DFT results

r²SCAN+rVV10 run on pristine Cu(111) surface, reaction ZnEt2 → ZnEt* + Et* (dissociative adsorption), 0.88 nm² surface cell (remark: this method missed its lab check on barriers; no saddle was found; the barrier from the intact adsorbed state is unknown) finished: activation barrier relative to the start of the reaction pathway = 0.00 eV
r²SCAN + spin-orbit coupling run on Re3As7 (Im-3m), r2SCAN-relaxed structure finished: ballistic conductance per unit area across the (001) plane = 0.116 ×10¹⁵ S/m², ballistic conductance per unit area across the (110) plane = 0.113 ×10¹⁵ S/m², ballistic conductance per unit area across the (111) plane = 0.113 ×10¹⁵ S/m²
transition-state theory on rev-vdW-DF2//r²SCAN+rVV10 run on bare W(110), dichlorobis(cyclopentadienyl)hafnium adsorbed on a full inhibitor layer of acetylacetone (enol) (bound by Hacac → C5H7O2* + ½ H2; 2.7 per nm²), 1.48 nm² cell, gas at 10 Pa (remark: not checked against measurements; with estimated vibrations) finished: log10 of the equilibrium fractional coverage of the molecular (non-dissociated) precursor state at 250 °C, ignoring its reactions = -10.3
ωB97M-V without VV10//ωB97X-D3(BJ) run on gaseous AsHF, name: fluorohydridoarsenic (remark: not checked against measurements) finished: α_iso (static, electronic) = 4.79 Å³
scalar-relativistic ωB97M-V run on free pair of neutral magnesium and indium atoms, spin treatment: unrestricted, state: lowest found (remark: unlike r2SCAN's) finished: net unpaired electron count at an internuclear distance of 1.8 Å = 1
r²SCAN on HSE06 geometries run on A-type lanthanum(III) oxide, O interstitial complexed with a H interstitial defect, charge 0, spin 1/2, about Cs symmetry, nucleus: H with 1 O at 1.00 Å and 3 La at 2.70 to 2.81 Å, part of the defect, 3.08 Å from the atom with the most spin (remark: this charge is never the stable one) finished: isotropic hyperfine constant a of the ¹H nucleus = -7.87 MHz, ¹H anisotropic hyperfine constant b (A∥ = a + 2b) = 14.0 MHz, Voronoi atomic spin population ρ = 0.013 electrons
r²SCAN+rVV10 run on zinc blende AlN co-doped with 25% Zn and 25% Si on the cation sites, fully relaxed Al24Zn12Si12N48 supercell, one special quasi-random structure (remark: not checked against measurements) finished: relative energy with respect to the wurtzite phase = 13.2 meV per formula unit
HSE run on aluminium nitride (AlN), substitutional Si on the Al site complexed with substitutional C on the N site, charge-state-specific ground-state geometry (remark: not checked against measurements) finished: ΔV_rel (q = +1, EF = EV) = 0.5 Å³, relaxation volume (charge state +1, electron reservoir at the CBM) = 7.5 Å³, strain derivative of the defect formation energy, dE_f/dε, for biaxial tension in the (001) plane, q = +1, EF at the VBM = 42 meV/%, strain derivative of the defect formation energy for uniaxial stress along [100] (tensile strain positive), charge state +1, EF at the VBM, minimum over defect orientations = 13 meV/%, maximum strain derivative of the defect formation energy over orientations, uniaxial tension along [100], charge state +1, Fermi level at the VBM = 19 meV/%
HSE06//r²SCAN+rVV10 run on hydroxylated rutile SnO2(110), with 4.7 terminal OH and 4.7 bridging OH per nm², after replacing 9.3 OH per nm² by F, 1.29 nm² surface cell (remark: sensitive to the slab's thickness) finished: valence band maximum of the slab's upper half relative to vacuum = -10.95 eV, E_LUMO − E_vac for the upper half of the slab = -7.63 eV
HSE06-D3(BJ)//r²SCAN+rVV10 with a ωB97M-V cluster correction run on a-SiO2 surface with OH coverage of 4.1 nm⁻², etch step (*O)3Si(OH) + H2O(g) → (*O)2Si(OH)2 + *OH (H2O breaking the Si-O back bond, with a neighbouring group of the surface as the proton's relay), at the Si atom initially coordinated to four O atoms at 1.59, 1.62, 1.64 and 1.65 Å, breaking the 1.65 Å bond, 1.45 nm² supercell (remark: not checked against measurements; one patch of a glass that a learned potential made; one site of one small amorphous model; the surface is metastable, as it has a lower form) finished: adsorption energy E_ads before reaction (negative = exothermic) = -0.64 eV, product energy relative to the separated reactants = -0.70 eV
ωB97X-D3(BJ) run on gaseous Sn(NMe2)2, name: bis(dimethylamido)tin finished: zero-point vibrational energy = 4.470 eV
scalar-relativistic r²SCAN run on free pair of neutral selenium and tantalum atoms, lowest-energy electronic solution found, vs. two non-interacting atoms (remark: not checked against measurements) finished: energy relative to the separated atoms at R = 0.35 Å = 8522.2 eV, energy relative to the separated atoms at R = 0.4 Å = 5791.2 eV, energy relative to the separated atoms at R = 0.45 Å = 4074.0 eV, energy relative to the separated atoms at R = 0.5 Å = 2929.8 eV, energy relative to the separated atoms at R = 0.6 Å = 1538.3 eV, energy relative to the separated atoms at R = 0.7 Å = 848.3 eV